Calculations on a neutral As-on-Sb antisite in Al2AsSb in R3m (28-atom cell, from the pure elements) with SCAN (remark: doubtful: it includes the strain energy of another functional's geometry) yield a formation energy of -0.72 eV. With rev-vdW-DF2, we obtain for a neutral Se-site vacancy (next to 3 Nb) in NbWSe2Te2 in #156 (24-atom cell, chemical potentials of the pure elements) a formation energy of 2.67 eV. Calculations on a neutral N-site vacancy (site 1 of 2) in BN (boron nitride) in #187 (36-atom supercell, B-rich conditions) with r²SCAN+rVV10 yield a formation energy of 5.49 eV. Calculations on a neutral O vacancy (next to 2 Al, 1 Ga and 1 In) in InGaAl2O6 in Cm (30-atom cell, from the pure elements) with vdW-DF2 (remark: doubtful: it includes the strain energy of another functional's geometry) yield a formation energy of 4.18 eV. Calculations on a neutral Li interstitial in BiFe2AlO6 in R3 (40-atom cell, from the pure elements) with AM05 (remark: doubtful: it includes the strain energy of another functional's geometry) yield a formation energy of -1.93 eV. With PBE+D3(BJ), we obtain for a neutral Se-site vacancy (site 5 of 6) in Hf3ZrSe6Te2 in #6 (24-atom cell, chemical potentials of the pure elements) a formation energy of 3.87 eV. With PBE, we obtain for a neutral Pb-site vacancy (next to 6 S) in Pb2SnS2Se in #156 (24-atom supercell at +1% equibiaxial strain parallel to (0001), pure elements as reservoirs) a formation energy of 1.20 eV. Calculations on a neutral Al vacancy (site 1 of 3) in In2Al3As5 in Cm (30-atom cell, from the pure elements) with PET-OMat-S+D3(BJ) (machine-learned potential) yield a formation energy of 2.61 eV.